Computed values

DFT-r2SCAN gives a (102) slab of Hf2AlGe3 in Amm2 (top layer half a layer of Ge, then Ge and Hf) a workfunction of 4.55 eV. DFT-r2SCAN predicts that a (100) slab of LaY3O6 in Ia-3 (top layer half a layer of O, then half a layer of Y, Y, 2 O, half a layer of O and 2 O) has a filled surface-state position with respect to the VB maximum of 0.62 eV, an unoccupied surface-state depth (Ec − Ess) of 0.53 eV and a directionally averaged tensile surface stress of -0.1 N/m. r2SCAN with HSE06 band edges predicts that BaGeSi3O9 in P-6c2 (remark: only lower bounds) has a p-type pinning energy E_pin(p) − E_VBM of 0.77 eV and an n-type doping limit below the CBM of 1.01 eV. DFT-HSE06 gives the strontium-yttrium pair (Sr_Hf–Y_Hf) in o-hafnium dioxide in Pca2_1 (remark: the host may rearrange around Sr_Hf–Y_Hf(+2); another spin is within 0.1 eV) a μ_spin(q = +2) of 3 Bohr magnetons.